Computed values

r²SCAN+rVV10 gives VNb2TaN4 in P-6m2 (remark: doubtful: the average over energy may be far from the value at the Fermi level itself, and can even change the other way) a DOS near EF (about ±0.4 eV) of 0.137 states/eV per atom.
HSEsol+SOC predicts that the (1 1 0) face of InMgBa4 in P4/mmm (9.0 Å film) (remark: doubtful) has a DOS near EF (about ±0.2 eV) of 0.964 states/eV per atom.
PBEsol gives the (11-20) face of PdScSi in P-6m2 (6.3 Å film) (remark: doubtful: the cells may differ in a second way, such as a distortion that only some of them made, so their differences needn't come from the stated change) a work function of 4.21 eV.
r2SCAN gives PdRh3Sr2Ge4 in P-4m2 a DOS near EF (about ±0.4 eV) of 0.592 states/eV per atom.
r2SCAN gives the (1 0 0) face of SnInMg2Sr in I4mm (4.7 Å film) a DOS near EF (about ±0.2 eV) of 0.500 states/eV per atom.
r²SCAN+D3(BJ)-ATM predicts that Zr2N2O in I4/mmm has a V/N of 17.7 Å3/atom.
AK13 gives the In_Mg defect (site 2 of 2) in ordered Mg0.75Zn0.25O in C2/c (1 in 12) a computed maximum bandgap in the neighbourhood of the Fermi energy of 3.466 eV and a computed energy separation between the highest filled and lowest empty states of 0.000 eV.
r2SCAN gives the v_Si× defect (site 2 of 3) in Co7PtSi3Ge in Pm (24-atom cell) a DOS near EF (about ±0.4 eV) of 0.555 states/eV per atom, an electron spin polarization in an energy window around EF of -39.73 %, a total spin magnetic moment of the cell of 16.54 μB and a highest spin moment of any atom of 1.748 μB.
r2SCAN predicts that the (1 0 0) face of SnNbTa in I4mm (8.8 Å film) has a surface energy γ of 2.20 J m⁻².
PBEsol gives the (001) surface of FePt2 in I41/amd (5.7 Å film) a ⟨dNN⟩ of 2.702 Å, a slab thickness between the outermost nuclei of 3.860 Å and a minimum interatomic distance of 2.699 Å.
PBEsol gives a thin film exposing the (0001) face of Mo3BaTe3 (about 11 Å thick, with Ca for the outermost Ba) a work function of 3.60 eV.
PET-MAD-S 1.6 (machine-learned potential) gives the v_Ti× defect (site 1 of 4) in Ti8CN3 in P-4m2 (24-atom cell, from the pure elements) an E_f of 3.76 eV.
PET-OMat-S (machine-learned potential) predicts that NiPt2Fe in I-4m2 has a formation energy from the elements of -0.18 eV atom⁻¹.
PBEsol+D3(BJ) gives the Cd_In defect in β-indium monoselenide (1 in 16) (remark: doubtful: the moment doesn't fit the electron count, so bands are partly filled on this k-mesh) a total spin magnetic moment of the cell of 0.553 μB and a highest spin moment of any atom of 0.068 μB.
MS-B86bl gives a thin film exposing the (110) face of Al5Ni (about 8 Å thick, with Cu for the outermost Al) a work function of 4.27 eV.
HSE06 predicts that the (100) surface of NbFeNiGa in I-4m2 (3.8 Å film) has a DOS near EF (about ±0.2 eV) of 0.463 states/eV per atom.